crystal	space group	case	functional	remark	result
monoclinic ZrO2	P21/c, #14	Os_{Zr}, charge -3, spin 1/2, about C1 symmetry, nucleus: Zr with 7 O at 2.05 to 2.36 Å, 3.65 Å from the atom with the most spin	hybrid DFT (HSE06)	hardly checked against measurements for such a metal; this charge is never the stable one; the isotropic part lacks core polarization	⁹¹Zr dipolar hyperfine term T (A∥ = a_iso + 2T) -0.67 MHz
a-InGaZnO (In:Ga:Zn = 1:2:1)	-	Ga atom (bonded to 4 O; 3.89 Å from the defect) at interstitial H (charge -1; as H on metal; nearest metals Ga at 1.6 Å, Zn at 2.1 Å, In at 2.8 Å, Zn at 3.0 Å and Zn at 3.2 Å)	DFT (r2SCAN)	not checked against measurements; a learned potential made the glass; usually not the lowest form at this charge; without the cell's charged background, about 0.2 eV higher per unit of positive charge; with the core hole its sign may differ	ΔE_B(Ga 1s, initial state) with respect to the pristine-film Ga average -0.05 eV; ΔE_B(Ga 1s, initial state) with respect to the same site in the defect-free cell -0.22 eV
MgZnO2	Pmc21	Rh on Zn's site, an ordered alloy	DFT (r2SCAN)	-	Bader charge of the Rh atom in charge state +3 1.70 e; Bader charge of the Rh atom in charge state +2 1.51 e; Bader charge of the Rh atom in charge state +1 1.27 e; Bader charge of the Rh atom in charge state 0 0.95 e
V_Ga near the interface of Al2O3 on Ga-terminated GaAs(001)	-	0.8 Å into the GaAs from interface 1, the upper cation-terminated (001) face of GaAs against Al2O3, at a site bonded to 2 As + 2 O	hybrid DFT (HSE06)	one site in one model; includes a wider rearrangement of the stack; not converged with the cell's size; this method missed its lab check	effective correlation energy U_eff at charge state 0 -0.65 eV
amorphous indium gallium oxide with an atomic In:Ga ratio of 1:2	-	In atom (bonded to 6 O at 2.05 to 2.38 Å), defect-free, quenched sample 4	DFT (r2SCAN)	such values missed their lab check, which had only other elements; a learned potential made the glass	¹¹⁵In NMR quadrupolar coupling parameter C_Q -205 MHz; electric-field-gradient (EFG) asymmetry η 0.56
Ga vacancy with added 3 H near the interface of SiO2 on the polar faces of GaN	-	3.3 Å into the GaN from interface 1, the Ga face, (0001), of GaN against SiO2	hybrid DFT (HSE06)	one site in one model; this method missed its lab check	E_t − E_v (+1/0), GaN 0.34 eV
reaction Ru(acac)2(CO)* → Ru(acac)2* + CO* on Al/Ru-terminated RuAl(110)	-	acac: acetylacetonate	harmonic transition-state theory on rev-vdW-DF2	this method missed its lab check on barriers; the barrier may be too low, as DFT didn't follow the whole path	log10(k_1/s⁻¹), forward step, T = 200 °C 4.1; log10(k_1/s⁻¹), forward step, T = 300 °C 5.7; log10(k_1/s⁻¹), forward step, T = 400 °C 6.9; log₁₀(k_−1/s⁻¹), reverse step, per site with θ = 1 for each reacting adsorbate, T = 300 °C 3.2
the reactant complex of the gas-phase abstraction Ti(N(CH3)2)2Cl2 + CH3 → Ti(CH3NCH2)(N(CH3)2)Cl2 + CH4	-	doublet	r2SCAN-D4//ωB97X-D3(BJ)	not checked against measurements	298 K enthalpy referenced to the isolated reactants -5.5 kJ/mol
vacancy-compensated Gd-doped Hf0.5Zr0.5O2 in the antipolar Pbca structure, 6.25% Gd on cation sites, 1.56% V_O on O sites	-	clamped to the polar phase's (001) plane at +2% biaxial strain, in its own lowest orientation, one quasi-random Hf15Zr15Gd2O63 cell	HSE06 on r2SCAN+rVV10 geometries	not checked against measurements; 4f levels left out	HOMO offset relative to the polar Pca2_1 film, with levels aligned at the anions -0.06 eV; CBM relative to the polar Pca21 film's CBM, anion-aligned 0.15 eV
uncovered (110) face of molybdenum	-	band of the rock of CH3 bonded to C (mixed with the torsion of CH3 bonded to C; skeletal bend at CH bonded to two C and N; the 8th highest in wavenumber of 8 such; one mode per cell) at the reacting site after the step SiH3(NiPr2) → SiH3* + NiPr2*, 1.1 nm² cell	r2SCAN+rVV10	the product may have lower forms	share of the assigned vibration in the band 39 %
gaseous ZnMe(StBu)	-	name: (tert-butanethiolato)(methyl)zinc	binary-encounter-Bethe (BEB) theory on G0W0 levels//ωB97X-D3(BJ)	not checked against measurements	energy of the electron-impact ionisation cross-section maximum 72 eV
rutile SnO2	P42/mnm, #136	(Zn_{Sn}–Ta_{Sn}) defect complex, in its lowest form at each charge	HSEsol	not checked against measurements	charge-state transition level (0/+1) referenced to the VBM 0.36 eV; pressure coefficient of the (+1/0) charge transition level with respect to the valence band edge -4 meV/GPa; linear pressure coefficient of E_CBM − ε(+1/0) 57 meV/GPa
an extra B atom in amorphous W2N	-	mean over cells	r2SCAN on a learned potential's geometries	a learned potential made the glass; too high, as those sites weren't relaxed in DFT	median of E_site − E_min over the other sites 3.15 eV
intermediate of the gas-phase ligand exchange Nb(N(CH3)2)5 + Al(CH3)3 → Nb(N(CH3)2)4(CH3) + Al(N(CH3)2)(CH3)2	-	singlet, with both the old and the new bonds, off the path	ωB97X-D3(BJ)	-	distance between the Nb and N atoms whose bond is broken in the reaction 2.32 angstrom; MBO of the Nb–N bond that breaks in the reaction 0.43; distance between the Al and C atoms whose bond is broken in the reaction 2.06 angstrom; MBO of the Al–C bond that breaks in the reaction 0.71; Nb–C separation for the bond created by the reaction 2.64 angstrom; bond order (Mayer) of the Nb–C bond formed on going from reactants to products 0.48
the reaction AlH(CH3)2* → AlH(CH3)* + CH3* on Al/Ni-terminated NiAl(110) precovered with 3.0 (EtCp) per nm²	-	1.64 nm² cell	r2SCAN+rVV10//rev-vdW-DF2	the same calculation in rev-vdW-DF2 missed its lab check on clean surfaces' barriers; the saddle has no imaginary mode on a rigid slab	reaction barrier measured from the adsorbed reactant 0.48 eV
initially bare Si(100), with buckled dimers (p(2×2)), after adding 13.5 F per nm²	-	one impact of a neutral 15 eV Ar atom, incident along the normal, on a line that passes 0.72 Å from F 1.0 Å above the top and 1.81 Å from Si 0.2 Å below the top, slab at 0 K, depths below the host's highest atom, negative above it	r2SCAN molecular dynamics	one trajectory, not a mean	nearest-neighbor distance of the projectile at t = 1.3 fs 3.27 angstrom; nearest-neighbor distance of the projectile at t = 8.9 fs 2.64 angstrom; nearest-neighbor distance of the projectile at t = 16.7 fs 2.05 angstrom; nearest-neighbor distance of the projectile at t = 25.5 fs 1.71 angstrom; nearest-neighbor distance of the projectile at t = 39.7 fs 2.10 angstrom; nearest-neighbor distance of the projectile at t = 55.8 fs 2.30 angstrom
uncovered (0001) face of cobalt	-	surface Co atom (bonded to 9 Co, and to N of the adsorbate; 0.2 Å above the adsorbate-free surface's top heavy atom) beside intact adsorbed NF3, coverage 1.19 per nm²	r2SCAN ΔSCF on r2SCAN+rVV10 geometries	its lab check passed, but had no case like this; its calibration, in a metal, may not carry over; at best metastable, as a reacted form is lower; about the mean of a spin-split line	Co 2p3/2 core-level binding energy (CLBE, Fermi-level reference, aligned to one measured peak) 778.35 eV
gaseous SeCl(OSiMe3)	-	name: chloro(trimethylsiloxo)selenium	binary-encounter-Bethe (BEB) theory on Hartree-Fock orbitals with an ωB97M-V threshold	not checked against measurements	electron collisional ionisation rate coefficient in a Maxwellian plasma with kT_e = 2 eV 5e-16 m³/s; electron collisional ionisation rate coefficient in a Maxwellian plasma with kT_e = 3 eV 3.8e-15 m³/s; electron collisional ionisation rate coefficient in a Maxwellian plasma with kT_e = 5 eV 2.5e-14 m³/s; electron collisional ionisation rate coefficient in a Maxwellian plasma with kT_e = 10 eV 1.3e-13 m³/s
rutile TiO2, clean (110) surface	-	ordered monolayer of the alcohol C4H10O (R-OH → RO* + H*, R = butyl, H* on a surface anion), 3.49 molecules per nm², 2 per cell	BEEF-vdW on rev-vdW-DF2 geometries	not checked against measurements; sensitive to the slab's thickness; protons moved, so the layer isn't quite the equation's product	reaction energy per molecule relative to the uncoated surface and gas-phase molecules (negative = favorable) -1.09 eV
F-terminated amorphous HfO2 (6.7 F nm⁻²)	-	C atom (bonded to O and 2 C, and to O of the surface) of intact adsorbed hexafluoroacetylacetone (enol), coverage 0.84 per nm²	HSE06 ΔSCF on r2SCAN+rVV10 geometries	not checked against measurements; one small patch, and a learned potential made the glass; the surface is metastable, as it has a lower form; a bond of the surface opens	C 1s core-level shift vs. gas-phase hexafluoroacetylacetone (reference C bonded to O and 2 C, 1.31, 1.36 and 1.52 Å from its non-H neighbours) -0.08 eV
CF2 on AlN(10-10) with NH2 on all top Al sites and H on all top N sites, one per site	-	coverage 1.08 per nm², reacted: CHF2 (with H from the surface, on N)	ωB97M-V//r2SCAN+rVV10	not checked against measurements; other products may be lower	ΔE_ads, reactive, from the gas phase (exothermic < 0) -2.88 eV
reaction Ru(dmbd)(CO)3* + O* → Ru(dmbd)(CO)2* + CO2* on Ru(10-15)	-	dmbd: 2,3-dimethylbutadiene	harmonic transition-state theory on optB88-vdW//rev-vdW-DF2	the same calculation in rev-vdW-DF2 missed its lab check on barriers; the barrier may be far too high, as the path may not begin at the reactant's lowest pose; only an estimate, as no saddle converged	log10 of the forward rate coefficient in s⁻¹ per surface site at 200 °C, for unit coverages of the reactants -1.2; log10 of the forward rate coefficient in s⁻¹ per surface site at 300 °C, for unit coverages of the reactants 1.4; log10 of the forward rate coefficient in s⁻¹ per surface site at 400 °C, for unit coverages of the reactants 3.2
GaSb	-	Sb_{Ga}, net spin 0 μB at charge +2 and 1 μB at charge +1	hybrid DFT (HSE06)	-	charge-state transition level (+1/+2) referenced to the VBM 0.37 eV; charge-state transition level (+1/+2) under the CBM 0.40 eV
α-quartz SiO2	-	(S_{O}–C_{Si}) defect complex, charge +1, spin 1/2, about C1 symmetry, nucleus: S with 1 Si at 2.09 Å, part of the defect and with the most spin	DD-PBE0 on HSE06 geometries	-	C_Q(³³S) -44.1 MHz; net unpaired spin inside the atomic Voronoi polyhedron 0.894 electrons
one HCl molecule on free-standing monolayer h-BN with a triangular 16-atom hole (ten B and six N) whose 12 rim atoms are replaced by O	-	the relaxed defect's two sides differ, and one is called the upper	rev-vdW-DF2 on r2SCAN+rVV10 geometries	r2SCAN+rVV10 missed its lab check on the few such cases measured; partly strain, at r2SCAN+rVV10's lattice constant; only a gas that has settled in a well meets a barrier	permeation TS energy (gas-phase reference) -0.203 eV
bilayer of HfSSe (S-Hf-Se from the bottom) in AbC AcB stacking	-	sites lettered from the bottom, anions in capitals	rev-vdW-DF2	not checked against measurements; sensitive to the choice of valence shells	spacing of the atomic planes bounding the van der Waals gap 3.082 angstrom
H3PO4 attack on a Si(OSiH3)(OH)2-OSiH3 cluster representing SiO2 with Si–O bond rupture in aqueous medium	-	no further explicit waters, etchant at 1 mol/L, an alternative to the lowest path found, associative path	ωB97M-V/C-PCM//B3LYP-D4	this method missed its lab check	Gibbs free energy barrier at 25 °C (largest rise from the reactants or any preceding minimum) 81.2 kJ/mol
clean TiN(100) surface	-	one impact of a neutral 35 eV Ar atom, incident along the normal, aimed at a point 0.1 Å from the middle of the widest gap between the top atoms, on a line that passes 1.40 Å from N at the top and 1.58 Å from N at the top, slab at 0 K	PBEsol molecular dynamics	not checked against measurements; one trajectory, not a mean	no. of slab bonds still broken at the end 0.00
gas-phase ligand exchange SiH(CH3)3 + Si(CH3)3(N(CH3)2) → SiH(CH3)2(N(CH3)2) + Si(CH3)4	-	-	r2SCAN-D4//ωB97X-D3(BJ)	not checked against measurements	enthalpy change of the reaction at 298 K 0.8 kJ/mol
amorphous HfO2 on amorphous InGaZnO4	-	O atom (bonded to 1 H at 0.97 Å and 2 Hf at 2.09 to 2.22 Å; bonded to the added H; 6.0 Å into the amorphous HfO2 from the interface) at an O vacancy with added 2 H (charge +4; 5.3 Å into the amorphous HfO2 from the interface) in a stack	PBEsol ΔSCF on HSE06 geometries	atoms' shifts narrowly missed their lab check; one small model of the interface; includes a wider rearrangement of the stack; the passivant doesn't stay bonded at the defect	ΔE_B(O 1s) referenced to the average line position inside the a-HfO2 layer without the defect 1.98 eV; ΔE_init(O 1s) relative to the mean binding energy inside defect-free a-HfO2 1.33 eV; O 1s binding energy shift arising from final-state effects, relative to the average line inside the amorphous HfO2 in the absence of the defect 0.65 eV
HfSiO4	I41/amd	B on Si's site next to Y on Hf's site, charge -1, spin 1/2, about Cs symmetry, nucleus: O with 1 Si at 1.63 Å and 2 Hf at 2.12 to 2.24 Å, 4.56 Å from the atom with the most spin, mean of 2 alike	hybrid DFT (HSE06)	the sign means little, as η is near 1	nuclear quadrupole coupling constant of ¹⁷O -2.78 MHz; EFG asymmetry (V_xx − V_yy)/V_zz 0.93
reaction Rh(cod)(Cp)* + H* → Rh(cod)* + CpH* on Rh(211) precovered with 11.2 H per nm²	-	1.78 nm² cell, cod: 1,5-cyclooctadiene	r2SCAN+rVV10//rev-vdW-DF2	the same calculation in rev-vdW-DF2 missed its lab check on clean surfaces' barriers; an adsorbate's ring lies on the surface, and has nearly left its metal; the barrier may be too high, as the path starts above the reactants' lowest state; the barrier may be too low, as DFT didn't follow the whole path; DFT didn't follow the whole path; the slab's lower magnetic state isn't used	E_act vs. separately adsorbed reactants 1.45 eV